First-principles data

LAK on r2SCAN geometries predicts that bulk ZnTe (F-43m) in which 1.56% of the zinc sites are occupied by aluminum (impurity density 2.8×10²⁰ cm⁻³) (neutral dopants in a periodic supercell, lattice constants fixed at the undoped r2SCAN+rVV10 values, without SOC) (remark: not checked against measurements) has a ratio of doped to pristine band group velocity at the Fermi level, with supercell folding corrected for of 1, a spectral weight of the unfolded band at the Fermi surface of 97 %, an Al band character at E<sub>F</sub> of 3.5 % and a host band weight on the substitution site before doping (at the Fermi surface) of 0.8 %.

PBEsol gives Mg_5 on ML 1T-PtSe<sub>2</sub> (non-reacted adsorption configuration) (remark: the same calculation in r2SCAN+rVV10 missed its lab check; rests on an intact structure that is metastable against reacting with the surface; the flat form isn't level) an energy of the non-flat (heaped or upright) geometry referenced to the flat-lying geometry of 0.15 eV.

r2SCAN on r2SCAN+rVV10 geometries predicts that one triplet O2 molecule in amorphous Si<sub>44</sub>O<sub>66</sub> (SiOₓ, x = 1.5) (most stable site in a single supercell, center 2.99 Å from the nearest unperturbed host atom, shortest guest–host distance d(O–O) = 2.93 Å) (remark: not checked against measurements; the glass is a bond-switching model; the search can miss sites where the gas takes an electron or reacts) has an insertion energy (from the gas phase, negative when bound) of -0.10 eV.

PBEsol on r2SCAN geometries gives Co diffusing interstitially in cubic ruthenium monosilicide (RuSi) (Pm-3m) (remark: not checked against measurements) a migration energy for three-dimensional diffusion of 0.30 eV and a dissolution energy of Co at the rate-limiting saddle point (reference: bulk cobalt) of 5.79 eV.

r2SCAN+rVV10 gives a single Co adatom at a close-packed step on vicinal Rh(100) (remark: this method missed its lab check on metal adatoms; the program warned about an electronic state; the slab's magnetism may be an artefact) a step-foot adsorption energy, E<sub>ads</sub> = E(slab+atom) − E(slab) − E(atom) of -4.849 eV.

HSE06-D3(BJ)//r2SCAN+rVV10 predicts that the reaction BCl3 → BCl2* + Cl* (dissociative adsorption) on bare (-111) surface of monoclinic HfO<sub>2</sub> (A<sub>cell</sub> = 1.31 nm²) (remark: not checked against measurements) has a reactant adsorption energy (negative if bound) of -3.10 eV, a relative energy of the product (non-interacting reactants taken as zero) of -2.98 eV and a ΔE<sub>rxn</sub> relative to the separated reactants, best site found of -3.02 eV.

rev-vdW-DF2//r2SCAN+rVV10 gives the etch step (*C)2(*CF)CF + F(g) → (*C)(*CF)CF2 + *C• (F• breaking the C-C back bond) on F-terminated diamond(100)-(2×1) with one F per dimer atom (1.01 nm² slab cell) (remark: r2SCAN+rVV10 missed its lab check on barriers; semilocal DFT tends to lower or remove radicals' barriers) an E<sub>a</sub> from the adsorbed state of 2.48 eV, an energy of the transition state relative to the isolated reactants of 2.37 eV and an energy barrier for the back reaction of 0.82 eV.

r2SCAN+rVV10 predicts that a Br atom (in a molecule with no bond to the surface; bonded to Ti; one of 4 alike) of intact adsorbed TiBr4 on amorphous SiO2 with 4.1 OH per nm² (coverage 0.69 per nm²) (remark: one small patch, and a learned potential made the glass; the surface is metastable, as it has a lower form) has a d(Br–Ti) of 2.31 Å and a Δz above the uppermost heavy atom of the adsorbate-free surface of -1.7 Å.